First-principles data

We ran DFT-PBE on the (010) surface of AgCuS [Cmcm] (6.8 Å film) and found that its average nearest-neighbor distance is 2.268 angstrom, its slab thickness d between the centres of the outermost atoms is 5.919 angstrom and its minimum nearest-neighbour distance is 2.145 angstrom.
When the (010) surface of BaAg2SnSe4 [I222] (7.7 Å film) is calculated with HSE06@PBE, the conduction band minimum below the vacuum level is 3.9 eV.
We ran revTPSS on Sn₄GeSi₃ [Pm, No. 6] and found that its heat of formation is 0.1 eV/atom.
When the (112̄0) surface of GaInNAs [P3m1, No. 156] (5.6 Å thick layer) is calculated with DFT-PBEsol, the surface energy γ is 0.7 J/m².
When germanium-site indium (InGe) in CGeSi₆ [P3m1, No. 156] (on 1 of 4 sublattice sites) is calculated with DFT-r2SCAN, the DOS within ~0.4 eV of E_F is 0.126 states/eV per atom.
We ran PW91 on boron-site mercury (HgB) in calcite-type indium orthoborate [R3̄c, No. 167] (on 1 of 8 sublattice sites) and found that its total spin magnetic moment of the cell is 1 μ_B and its max. atomic spin moment m_s is 0.185 μ_B.
We ran DFT-PBEsol on the neutral nitrogen vacancy (VN) in ε-Hf₃N₂ (35-atom supercell, N-rich conditions) and found that its ΔE_f is 3.8 eV.
When the (010) surface of GeSi₂N₄ [P2₁/m, No. 11] (4.4 Å thick layer) is calculated with PET-OMAD-S (machine-learned potential), the surface energy γ is 2.7 J/m².
We ran SevenNet-l3i5 (machine-learned potential) on silicon-site phosphorus (PSi) (site 6 of 7) in Ge₅Si₇ [P3m1, No. 156] (on 1 of 21 sublattice sites) and found that its substitution energy is 0.3 eV.
We ran DFT (LDA) on the (111) surface of cubic barium chloride (4.2 Å thick layer) and found that its conduction band minimum below the vacuum level is 2.2 eV.
We ran vdW-DF-cx on a nanosheet of Sn₂GeSe₆ [C2/m, No. 12] (layer count 2) and found that its conduction band minimum below the vacuum level is 5.6 eV.
We ran Stillinger-Weber (force field) on the (110) surface of HgTe [F-43m] (14.1 Å film) and found that its surface energy γ is 0.4 J/m².